Computed values

α-cristobalite SiO2(101) surface with 4.9 single silanol groups/nm², reaction La-O-H* + InMe3 → La-O-InMe2* + CH4 (next cycle's ligand exchange; following O-H* + LaCp3 → O-La(C5H5)2* + CpH and then O-La(C5H5)2* + H2O → O-La(C5H5)(OH)* + CpH and then O-La(C5H5)(OH)* + H2O → O-La(OH)2* + CpH; the grafted La is bonded to two O and two OH of the surface), simulation cell of area 1.63 nm² by transition-state theory on rev-vdW-DF2//r²SCAN+rVV10 (remark: r2SCAN+rVV10 missed its lab check on barriers; a higher saddle may lie on the way; the reference surface relaxed to a lower form; the starting fragment isn't quite the equation's) → common logarithm of the rate coefficient in s⁻¹ for reaction from the adsorbed state at T = 400 °C 5.9